Simulation summary

Q: What does r2SCAN meta-GGA give for Ti3Pd5 on top of SiGe (001)?
A: The specific interfacial energy is 0.09 J/m^2.

Task: estimate the r2SCAN meta-GGA result for PtTe on top of silicon (111).
Answer: specific interfacial energy -0.97 J/m^2

Q: What does r2SCAN meta-GGA give for PdCu on top of SiGe (110)?
A: The specific interfacial energy is -0.80 J/m^2.

Task: estimate the r2SCAN meta-GGA result for Ag3In on top of SiGe (001).
Answer: specific interfacial energy 0.74 J/m^2

Task: estimate the r2SCAN meta-GGA result for titanium digermanide on top of InAlAs2 (001).
Answer: specific interfacial energy 1.02 J/m^2

Q: What does r2SCAN meta-GGA give for dinickel silicide on top of silicon (111), with interfacial Zn?
A: The specific interfacial energy is 0.51 J/m^2.

Task: estimate the r2SCAN meta-GGA result for ZrOs2 on AlN(0001).
Answer: specific interfacial energy 1.59 J/m^2

Task: estimate the r2SCAN meta-GGA result for PdSi on Si(111), with segregated S.
Answer: specific interfacial energy 0.48 J/m^2

Q: What does r2SCAN meta-GGA give for YRh on InAlP2(001)?
A: The specific interfacial energy is -0.68 J/m^2.

Q: What does r2SCAN meta-GGA give for NbCr2 on top of InAlAs2 (110)?
A: The specific interfacial energy is 0.95 J/m^2.

Task: estimate the r2SCAN meta-GGA result for strontium monogermanide on top of InAlP2 (001).
Answer: specific interfacial energy -0.32 J/m^2

Task: estimate the r2SCAN meta-GGA result for VPt on SiGe(110).
Answer: specific interfacial energy 0.45 J/m^2

Q: What does r2SCAN meta-GGA give for Ni2In3 on top of aluminum phosphide (110)?
A: The specific interfacial energy is 1.20 J/m^2.

Task: estimate the r2SCAN meta-GGA result for Ni2Si on Ge(110).
Answer: specific interfacial energy 1.16 J/m^2

Task: estimate the r2SCAN meta-GGA result for trichromium silicide on top of gallium nitride (000-1).
Answer: specific interfacial energy 2.76 J/m^2

Q: What does r2SCAN meta-GGA give for titanium monotelluride on top of β-Ga2O3 (001)?
A: The specific interfacial energy is -2.08 J/m^2.